Calculated properties

formula & system & functional & remark & net spin on the atom (in its Voronoi cell) [electrons] \\
\hline
4H-SiC & Ge–Al complex (Ge$_{\mathrm{Si}}$–Al$_{\mathrm{Si}}$), 4H polytype, charge 0, spin 1/2, on the hexagonal site of Si and the hexagonal site of Si, about C1 symmetry, nucleus: Si with 4 C at 1.87 to 1.90 Å, 1.87 Å from the atom with the most spin & DD-PBE0 on HSE06 geometries & probably depends on the cell's size & 0.008 \\